bare Pt(111) versus amorphous SiO2 with 4.1 OH per nm², initial uptake of tricarbonyl(trimethylenemethane)ruthenium after the inhibitor trimethoxy(propyl)silane (100 Pa; a full layer wherever it stays), precursor at 10 Pa by transition-state theory on rev-vdW-DF2//r²SCAN+rVV10 (no better than guessing on published processes) (remark: this method missed its lab check on sticking probabilities; first steps on ideal surfaces, not a film's selectivity; one patch of a glass that a learned potential made; the limits are for a further step that takes 1 s or no time; the reference surface relaxed to a lower form; the slab has a lower form; this approach missed its lab check on selectivity; uptake on Pt(111) is rough) -> lower limit of log_10[R_uptake(Pt(111))/R_uptake(SiO2)] at 150 °C -4.9, lower limit of log_10[R_uptake(Pt(111))/R_uptake(SiO2)] at 250 °C 7.9, lower limit of log_10[R_uptake(Pt(111))/R_uptake(SiO2)] at 350 °C 7.5, upper limit of log10 of the uptake rate on Pt(111) over that on SiO2 at 150 °C 6.7, upper limit of log10 of the uptake rate on Pt(111) over that on SiO2 at 250 °C 10.3, upper limit of log10 of the uptake rate on Pt(111) over that on SiO2 at 350 °C 11.6